First-principles data

crystal & space group & system & method & remark & isotropic part of the ²⁹Si hyperfine tensor [MHz] & ²⁹Si anisotropic hyperfine parameter b (with A∥ = a + 2b) [MHz] \\
\hline
diamond cubic Si & Fd-3m & Al on Si's site next to interstitial O, charge 0, spin 1/2, about Cs symmetry, nucleus: Si with 3 Si at 2.31 to 2.34 Å and 1 Al at 2.55 Å, with the most spin & r2SCAN on HSE06 geometries & this charge is never the stable one; probably depends on the cell's size; sensitive to the k-mesh; the isotropic part lacks core polarization & -46.7 & -27.7 \\
4H-SiC & - & Ge(Si)-H(i) complex, 4H polytype, charge 0, spin 1/2, on the quasi-cubic site of Si, about Cs symmetry, nucleus: Si with 4 C at 1.87 to 1.89 Å, 3.97 Å from the atom with the most spin, mean of 2 alike & HSE06 hybrid DFT & this charge is never the stable one; the isotropic part lacks core polarization & -29.7 & -3.12 \\